DFT results

At the MACE-MPA-0 (machine-learned potential) level, Ti substituting for W in δ-WN (space group P-6m2) (1 in 18) shows a substitution energy of -2.91 eV.
According to GGA-PBEsol, a nickel atom occupying a platinum lattice site in Sr₂PtPd₃ (space group #166) (sublattice concentration 1/4) has a substitution energy of 1.29 eV.
At the MACE-MPA-0 (machine-learned potential) level, a sodium atom occupying a barium lattice site in Ba₂BiTaO₆ (space group #148) (sublattice concentration 1/6) shows a substitution energy of 3.02 eV.
According to MS1, a gold atom occupying a palladium lattice site in PdGa₅ (space group #140) (sublattice concentration 1/4) (remark: doubtful: it includes the strain energy of another functional's geometry) has a substitution energy of 1.17 eV.
At the r²SCAN level, Cu substituting for Cd in Mg3CdO4 (space group Pmn21) (1 in 4) shows a substitution energy of 1.80 eV.
According to r²SCAN, a tantalum atom occupying a molybdenum lattice site (site 1 of 2) in α-nickel molybdate (sublattice concentration 1/4) (remark: doubtful) has a substitution energy of -1.32 eV.
According to rVV10, a nitrogen atom occupying a sulfur lattice site in TlCuS (space group #129) (sublattice concentration 1/8) has a substitution energy of 2.41 eV.
According to GGA-PBEsol, a nitrogen atom occupying an oxygen lattice site in Eu₂OI₂ (space group #72) (sublattice concentration 1/6) has a substitution energy of 3.39 eV.
According to BLYP, a cadmium atom occupying an antimony lattice site in Cu₄InSb (space group #216) (sublattice concentration 1/4) (remark: doubtful: it includes the strain energy of another functional's geometry) has a substitution energy of -0.85 eV.
According to GGA-PBEsol, an aluminum atom occupying a germanium lattice site in Cu₂CoGeS₄ (copper cobalt germanium sulfide) (space group #121) (sublattice concentration 1/4) (remark: not the ground state) has a substitution energy of -1.64 eV.
According to r2SCAN+D3(BJ)+SOC, a phosphorus atom occupying a sulfur lattice site (site 4 of 6) in ScSb₃S₆ (space group #11) (sublattice concentration 1/24) (remark: doubtful: it includes the strain energy of another functional's geometry) has a substitution energy of 2.18 eV.
At the r²SCAN level, a tin atom occupying a niobium lattice site (next to 12 Co and 4 Nb) in TiNb₃Co₈ (space group #156) (sublattice concentration 1/9) (remark: doubtful) shows a substitution energy of 0.22 eV.
According to PET-MAD-S 1.6 (machine-learned potential), Sn substituting for Al (8-fold site) in NbRh2Al3 (space group P4/mmm) (1 in 12) has a substitution energy of 2.21 eV.
According to GGA-PBEsol, an iron atom occupying a palladium lattice site in Pd₃In (space group #221) (sublattice concentration 1/24) has a substitution energy of 0.52 eV.
At the GGA-PBEsol level, a selenium atom occupying an arsenic lattice site in Ca₃AsClBr₂ (space group #123) (sublattice concentration 1/4) shows a substitution energy of -0.53 eV.
According to LDA, an iodine atom occupying a selenium lattice site (next to 3 Mg and 1 Zn) in MgZn₅S₄Se₂ (space group #156) (sublattice concentration 1/6) (remark: doubtful: it includes the strain energy of another functional's geometry) has a substitution energy of 1.80 eV.